Calculated properties

rev-vdW-DF2 predicts that SiH(CH3)3(ads) → Si(CH3)3(ads) + H(ads) on Ru(0001) at an O precoverage of 9.8 nm⁻² (1.02 nm² surface supercell) (remark: this method missed its lab check on clean surfaces' barriers; any barrier to entering the layer is left out) has a transition-state level on the energy profile, with the gas-phase reactant as zero of -1.09 eV.
optB88-vdW//rev-vdW-DF2 gives the reaction (CH3)2NNH2* → N(CH3)2* + NH2* on Ir(111) precovered with 7.8 CO per nm² (1.03 nm² cell) (remark: the same calculation in rev-vdW-DF2 missed its lab check on clean surfaces' barriers; the layer rearranges into a higher form than its reference, and a lower one may exist; any barrier to entering the layer is left out) a transition-state level on the energy profile, with the gas-phase reactant as zero of -0.40 eV.
r2SCAN+rVV10//rev-vdW-DF2 gives the reaction CH3CH2I* → CH2CH2I* + H* on Mo(110) precovered with 5.3 Br per nm² (1.12 nm² cell) (remark: the same calculation in rev-vdW-DF2 missed its lab check on clean surfaces' barriers; the layer rearranges into a higher form than its reference, and a lower one may exist; any barrier to entering the layer is left out; the saddle is mainly another motion than the bond's breaking; further bonds break past the saddle) a transition-state level on the energy profile, with the gas-phase reactant as zero of -0.60 eV.
RPBE//rev-vdW-DF2 predicts that the formation of OH* and H* from H2O* on the Rh(211) slab with EtCp preadsorbed at a surface density of 1.7 nm⁻² (1.78 nm² surface supercell) (remark: any barrier to entering the layer is left out) has a transition-state level on the energy profile, with the gas-phase reactant as zero of 0.77 eV.